DFT results

Q: What does HSE06 give for half-Heusler MgCuSb [F-43m] (r2SCAN structure)?
A: The G/A (ballistic) across (001) is 0.111 ×10¹⁵ S/m², the G/A (ballistic) across (110) is 0.114 ×10¹⁵ S/m² and the G/A (ballistic) across (111) is 0.115 ×10¹⁵ S/m².

Q: What does r2SCAN + SOC give for LuSi [Cmcm] (remark: not checked against measurements)?
A: The G/A (ballistic) across (001) is 0.764 ×10¹⁵ S/m², the G/A (ballistic) across (100) is 0.229 ×10¹⁵ S/m², the G/A (ballistic) across (010) is 0.303 ×10¹⁵ S/m², the G/A (ballistic) across (110) is 0.246 ×10¹⁵ S/m², the G/A (ballistic) across (101) is 0.590 ×10¹⁵ S/m² and the G/A (ballistic) across (011) is 0.722 ×10¹⁵ S/m².